Task: estimate the DFT (PBE) result for Cr6Zn6B (Fd-3m).
Answer: net magnetic moment 0.00 μB/atom

Task: estimate the DFT (PBEsol) result for LuVIn (Fmm2) (ε<sub>biax</sub> = +1.5% in the (010) plane, all other strains zero).
Answer: net magnetic moment 0.00 μB/atom

Q: What does DFT (PBE) give for Co<sub>2</sub>Cu (P4/mmm) (lattice fixed to that of Ga<sub>2</sub>Cu)?
A: The net magnetic moment is 1.31 μB/atom.

Task: estimate the DFT-LDA result for ilmenite-type CoMnO<sub>3</sub> ((0001)-plane biaxial strain: +0.8%) (remark: not the ground state).
Answer: net magnetic moment 1.20 μB/atom
Experiment gives unstrained CoMnO3 (ilmenite, R-3) a saturation moment per atom of 0.14 μB (approximate, per formula unit).